PbYF5 (space group C2/c) by r2SCAN shifted to the HSE06 gap + spin-orbit coupling → index of refraction at 41° to the a-axis for a wavelength of 589 nm 1.73, n (E ∥ b, λ = 589 nm) 1.74, principal refractive index at 589 nm (axis inclined 44° to c) 1.75
Ir5GaAl4 (space group P4/mmm) by r2SCAN meta-GGA → optical reflectivity R at 450 nm 41 %, optical reflectivity R at 550 nm 43 %, optical reflectivity R at 633 nm 47 %, optical reflectivity R at 650 nm 47 %
Fe6NiIr (space group Cmmm), recoil-free γ-ray resonance absorption by iridium-193 by r2SCAN meta-GGA → Ir Mössbauer isomer shift with respect to iridium metal 1.04 mm/s
PtAgAu2 (space group P4/mmm) by r2SCAN meta-GGA → Vzz at the Ag nucleus 2.14 ×10²¹ V/m², EFG asymmetry parameter η at the Ag site 0.00
Ta4NiAs (space group I422) by r2SCAN meta-GGA → modulus of elasticity in shear 133 GPa, elastic modulus (E) 334 GPa, negative ratio of transverse to axial strain 0.26, ρ 14.8 g/cc, inverse volume compressibility 231 GPa, universal anisotropy index A^U 0.04
PdAu8Sn2 (space group Immm) by r2SCAN meta-GGA → ε″ (interband, 0.5 eV) 147, ε″ (interband, 0.75 eV) 69, ε″ (interband, 1 eV) 40, ε″ (interband, 1.25 eV) 30, ε″ (interband, 1.5 eV) 19, ε″ (interband, 2 eV) 15
BaAu2GaSi (space group P4/nmm) by r2SCAN meta-GGA → bulk modulus K 79 GPa
parahopeite (Zn3(PO4)2·4H2O) by r2SCAN meta-GGA → first-neighbor distance r(H–O) 0.98 angstrom, first-neighbor distance r(P–O) 1.54 angstrom, first-neighbor distance r(Zn–O) 1.93 angstrom